First-principles data

Crystal & Space group & Method & Remark & Energy of mixing from NiPt and AlPt in the P4/mmm structure [meV/atom] \\
\hline
tetragonal Al3NiPt4 & I4/mmm & DFT (PBEsol) & doubtful: the cell and its end members may not have kept one structure & -111.5 \\